Simulation summary

Crystal	Space group	System	Method	Remark	Result
Sr$_{2}$Ag$_{2}$In	C2/c, monoclinic	(100) surface plane, film thickness 10.2 Å	HSE06	-	density of states within about 0.2 eV of the Fermi level 0.491 states/eV per atom
Au5Sn	R32	In substituting for Au (next to 10 Au and 2 Sn), 1 in 20	r2SCAN	doubtful	substitution energy -0.46 eV
MnCo$_{5}$Ga$_{4}$	P4/mmm, tetragonal	(101) surface plane, film thickness 11.1 Å	r2SCAN	doubtful	density of states within about 0.2 eV of the Fermi level 0.392 states/eV per atom; spin polarisation near the Fermi level 6.01 %; largest spin moment on one atom 3.769 μB
BaZnPb	P63/mmc	Cu substituting for Zn, 1 in 8	WC	doubtful: it includes the strain energy of another functional's geometry	substitution energy 0.42 eV
ScNi5Al4	P4/mmm	(110) surface, 4.1 Å film	HSE06	doubtful	density of states within about 0.2 eV of the Fermi level 0.395 states/eV per atom
NaCoF3	Pnma	(100) surface, 11.2 Å film	r2SCAN	not the ground state	electron affinity 3.86 eV
Hg$_{4}$S$_{3}$Te	Pm, monoclinic	-	PBEsol	-	theoretical band gap 0.00 eV
Sr$_{2}$BiF$_{2}$	I4/mmm, tetragonal	(101) surface plane, film thickness 15.5 Å	r2SCAN	-	mean distance to the nearest neighbour 2.612 Å; distance between the film's outermost nuclei 14.01 Å; shortest distance between two atoms 2.367 Å
BaCa	P4/nmm, tetragonal	-	r²SCAN+SOC	-	density of states within about 0.2 eV of the Fermi level 1.048 states/eV per atom; mean Fermi velocity 2.296 10⁵ m/s
Zn$_{4}$S$_{2}$SeTe	Pmm2, orthorhombic	neutral sulfur-on-tellurium antisite defect, 32 atoms per supercell	HSE06	-	theoretical widest gap near the Fermi level 2.227 eV; theoretical gap between filled and empty levels 2.227 eV
In$_{2}$Ga$_{3}$As$_{3}$Sb$_{2}$	Cm, monoclinic	neutral indium-on-gallium antisite defect (next to 3 As and 1 Sb), 30 atoms per supercell	r2SCAN	-	theoretical gap between filled and empty levels 0.000 eV
KNaPdS2	Cmc21	(010) surface, 11.0 Å film	r²SCAN+D3(BJ)+SOC	doubtful: it includes the strain energy of another functional's geometry	surface energy 0.72 J/m2
InGeS$_{3}$	P$\bar{3}$1m, trigonal	nanosheet, number of layers: 4	HISS	-	electron affinity 4.46 eV
LaPd$_{4}$B	P6/mmm, hexagonal	neutral palladium-on-lanthanum antisite defect (6-fold site), 36 atoms per supercell	r2SCAN	-	density of states within about 0.4 eV of the Fermi level 0.359 states/eV per atom
NbPd$_{6}$Zn	P4/mmm, tetragonal	neutral vacancy on the zinc sublattice, 32 atoms per supercell	r2SCAN	-	density of states within about 0.4 eV of the Fermi level 0.615 states/eV per atom
Ru2CoNi3Al6	P3m1	neutral Al-on-Ru antisite (next to 8 Al, 3 Ni and 3 Ru), 48-atom cell, from the pure elements	r2SCAN	-	formation energy 1.03 eV